According to r2SCAN, SrBiNbO5 (No. 14) has a mass density of 5.97 g/cm³, an energy relative to the most stable decomposition products of 44 meV atom⁻¹ and a crystal binding energy relative to isolated atoms of 5.65 eV atom⁻¹.
At the r2SCAN level, Al2MoO6 (No. 1) shows a mass density of 3.17 g/cm³ and a crystal binding energy relative to isolated atoms of 5.96 eV atom⁻¹.
At the r2SCAN level, Nb2Fe3Co (No. 166) shows a mass density of 8.38 g/cm³, an energy relative to the most stable decomposition products of 59 meV atom⁻¹, a crystal binding energy relative to isolated atoms of 5.30 eV atom⁻¹ and a density of states at the Fermi level of 0.84 per eV per atom.
According to r2SCAN, Ta2B2C (No. 187) has a mass density of 13.09 g/cm³, an energy relative to the most stable decomposition products of 10 meV atom⁻¹, a crystal binding energy relative to isolated atoms of 7.90 eV atom⁻¹ and a density of states at the Fermi level of 0.08 per eV per atom.
According to r2SCAN+rVV10, Zn3NiS5 (No. 4) has a mass density of 4.25 g/cm³, an energy relative to the most stable decomposition products of 38 meV atom⁻¹ and a crystal binding energy relative to isolated atoms of 3.58 eV atom⁻¹.
According to r2SCAN+rVV10, CsMoO3F (P-421m) has a mass density of 5.04 g/cm³, an energy relative to the most stable decomposition products of -14 meV atom⁻¹ and a crystal binding energy relative to isolated atoms of 5.17 eV atom⁻¹.
According to r2SCAN, Cu3NbO4 (No. 2) has a mass density of 5.48 g/cm³, an energy relative to the most stable decomposition products of 34 meV atom⁻¹ and a crystal binding energy relative to isolated atoms of 5.20 eV atom⁻¹.
At the r2SCAN level, AgAuSe (No. 67) shows a mass density of 9.30 g/cm³, a crystal binding energy relative to isolated atoms of 3.00 eV atom⁻¹ and a density of states at the Fermi level of 0.042 per eV per atom.
According to r2SCAN, SrNb (No. 164) has a mass density of 3.80 g/cm³, an energy relative to the most stable decomposition products of 38 meV atom⁻¹, a crystal binding energy relative to isolated atoms of 4.08 eV atom⁻¹ and a density of states at the Fermi level of 0.97 per eV per atom.
At the r2SCAN+rVV10 level, Na12Mg2W3O17 (No. 2) shows a mass density of 5.01 g/cm³, an energy relative to the most stable decomposition products of 41 meV atom⁻¹ and a crystal binding energy relative to isolated atoms of 4.93 eV atom⁻¹.
According to r2SCAN+rVV10, LaSi3As5 (No. 4) has a mass density of 4.78 g/cm³, an energy relative to the most stable decomposition products of 102 meV atom⁻¹ and a crystal binding energy relative to isolated atoms of 4.17 eV atom⁻¹.
According to r2SCAN+rVV10, GaSnTaO6 (No. 33) has a mass density of 7.83 g/cm³, an energy relative to the most stable decomposition products of 25 meV atom⁻¹ and a crystal binding energy relative to isolated atoms of 6.01 eV atom⁻¹.